Computed values

Q: What does HSE06-D3(BJ)//r2SCAN+rVV10 give for the reaction Co(C5H5)(CO)* + H2 → CoH(CO)* + CpH on amorphous Si3N4 with 4.3 NH2 and 4.3 NH per nm², carrying the product of CoCp(CO)2 → Co(C5H5)(CO)* + CO (in-plane cell area 1.16 nm²) (remark: not checked against measurements; its edge-sharing tetrahedra may be unusually reactive; one patch of a glass that a learned potential made; the precursor's own reaction is doubtful; the reference surface relaxed to a lower form; the slab has a lower form)?
A: The ΔE, separated reactants → adsorbed products is 0.67 eV, the E(separated products) − E(separated reactants) is 1.14 eV, the ΔE, separated reactants → separated products, annealed surface is 1.09 eV and the reaction energy for desorption of the gaseous product is 0.47 eV.

Task: estimate the optB88-vdW//r2SCAN+rVV10 result for the reaction Mo(cht)(CO)3 → C10H7MoO3* + H* (by C-H scission; Mo(cht)(CO)3 = tricarbonyl(cycloheptatriene)molybdenum) at a full inhibitor layer of butanal (bound by butanal → C4H7O* + ½ H2; 4.0 per nm²) on clean W(110) surface (in-plane cell area 1.48 nm²) (remark: not checked against measurements; a product has no bond to the surface, and might desorb).
Answer: ΔE, separated reactants → adsorbed products -0.22 eV

Task: estimate the optB88-vdW//r2SCAN+rVV10 result for the reaction [C7H5O2]* + HfCl4 → Cl* + [C7H5O2]HfCl3 at a full inhibitor layer of benzoic acid (bound by PhCOOH + OH* → C7H5O2* + H2O; 3.4 per nm²), less one molecule per cell, on amorphous SiO₂ with 4.1×10¹⁴ OH/cm² (in-plane cell area 1.45 nm²) (remark: not checked against measurements; one patch of a glass that a learned potential made; the slab has a lower form).
Answer: E(separated products) − E(separated reactants) 0.67 eV

Q: What does optB88-vdW//r2SCAN+rVV10 give for the reaction O-H* + Hf(MeCp)2Me(OMe) → O-Hf(MeCp)2(OMe)* + CH4 (Hf(MeCp)2Me(OMe) = methoxo(methyl)bis(methylcyclopentadienyl)hafnium) on TiN(111) surface with a full O monolayer at bulk-continuation N sites, one in three O present as O-H (in-plane cell area 1.62 nm²) (remark: not checked against measurements)?
A: The ΔE, separated reactants → adsorbed products is -2.20 eV, the E(separated products) − E(separated reactants) is -1.92 eV and the reaction energy for desorption of the gaseous product is 0.28 eV.

Q: What does r2SCAN+rVV10 give for the reaction MoOCl4 → MoOCl4 (which only trades Cl with the surface, and is left with no bond to it) on Si(100)-(2×1):Cl with one Cl per dimer atom (in-plane cell area 1.18 nm²) (remark: not checked against measurements; a product has no bond to the surface, and might desorb)?
A: The ΔE, separated reactants → adsorbed products is -0.31 eV.

Q: What does r2SCAN+rVV10 give for the reaction O-H* + MoCp2H2 → O-MoH(C5H5)2* + H2 (MoCp2H2 = bis(cyclopentadienyl)dihydridomolybdenum) on amorphous HfO2 with 6.7 OH per nm² (1.19 nm² cell) (remark: not checked against measurements; one patch of a glass that a learned potential made)?
A: The ΔE, separated reactants → adsorbed products is -0.09 eV, the E(separated products) − E(separated reactants) is -0.04 eV, the ΔE, separated reactants → separated products, annealed surface is -0.22 eV and the reaction energy for desorption of the gaseous product is 0.05 eV.

Task: estimate the rev-vdW-DF2//r2SCAN+rVV10 result for the reaction Ru(tmm)(CO)3 → C7H5O3Ru* + H* (by C-H scission; Ru(tmm)(CO)3 = tricarbonyl(trimethylenemethane)ruthenium) on bare Cu(111) (0.88 nm² cell) (remark: not checked against measurements).
Answer: ΔE, separated reactants → adsorbed products 0.15 eV

Task: estimate the r2SCAN+rVV10 result for the reaction C2H5S* → C2H5* + S* at a full inhibitor layer of diethyl disulfide (bound by Et2S2 → 2 C2H5S*; 2.5 per nm²) on bare Ru(0001) (1.57 nm² cell) (remark: this method missed its lab check on layers' densities and losses; the products may lie far above their lowest places).
Answer: energy of reaction to the adsorbed products 0.09 eV

Task: estimate the r2SCAN+rVV10 result for the reaction Hf(MeCp)2Me(OMe) → Hf(MeCp)2(OMe)* + Me* (Hf(MeCp)2Me(OMe) = methoxo(methyl)bis(methylcyclopentadienyl)hafnium) on bare Pt(111) (1.07 nm² cell) (remark: not checked against measurements; its electronic state is in doubt).
Answer: reaction energy from the separated reactants to the adsorbed products, with the surface annealed -4.17 eV

Task: estimate the rev-vdW-DF2//r2SCAN+rVV10 result for the reaction [C4H9S]* + Ru(tmm)(CO)3 → [C4H9S]Ru(tmm)(CO)2* + CO (Ru(tmm)(CO)3 = tricarbonyl(trimethylenemethane)ruthenium) at a full inhibitor layer of butanethiol (bound by BuSH → C4H9S* + ½ H2; 5.0 per nm²), less one molecule per cell, on Mo(110) + (2×1)-O(3-fold hollow) at θ = 1/2 (in-plane cell area 1.82 nm²) (remark: not checked against measurements; the reference layer relaxed to a lower form).
Answer: ΔE, separated reactants → adsorbed products 1.57 eV and E(separated products) − E(separated reactants) 1.41 eV

Task: estimate the r2SCAN+rVV10 result for the reaction MoCl5 → MoCl5* (between the inhibitors) at a full inhibitor layer of butylphosphonic acid (bound by BuPO3H2 → PC4H10O3* + ½ H2; 5.4 per nm²), less one molecule per cell, on clean Co(0001) surface (in-plane cell area 1.47 nm²) (remark: not checked against measurements; the inhibitors move aside, over an unknown barrier).
Answer: ΔE, separated reactants → adsorbed products -1.91 eV

Task: estimate the optB88-vdW//r2SCAN+rVV10 result for the reaction MoCl5 → MoCl5* (in which the surface's Si-Ge bond parts) on H/Si₀.₅Ge₀.₅(100)-(2×1) (two H per dimer, one on each atom) (in-plane cell area 1.22 nm²) (remark: not checked against measurements; one random arrangement of the alloy; other bonds change too).
Answer: ΔE, separated reactants → adsorbed products -0.46 eV